When a free-standing HfO2 slab (parent phase: tetragonal P42/nmc, orientation: (101), cation layers: 6) (indices referred to a 3.6 × 3.6 × 5.2 Å cell, clean surfaces, 2 Al substituting for Hf and 1 O vacancy per 45 Å² surface cell, dopants in the second cation layer from the surface) is calculated with LDA on r2SCAN+rVV10 geometries (remark: the same calculation in r2SCAN+rVV10 missed its lab check; the doped film is only metastable; the doped film is only metastable with the dopants in the middle), the energy of segregation from the centre of the film (negative if exothermic) is -0.481 eV per Al.

We ran LDA on r2SCAN+rVV10 geometries on an unsupported (100) nanosheet comprising 6 cationic layers of orthorhombic Pca21-ZrO2 (polar axis c, 1×2 cell, bare, doped with 1 Al for Zr and 1 interstitial H per 51 Å² cell, dopants in the second cation layer) (remark: the same calculation in r2SCAN+rVV10 missed its lab check; the doped film is only metastable; the doped film is only metastable with the dopants in the middle) and found that its energy of segregation from the centre of the film (negative if exothermic) is -0.502 eV per Al.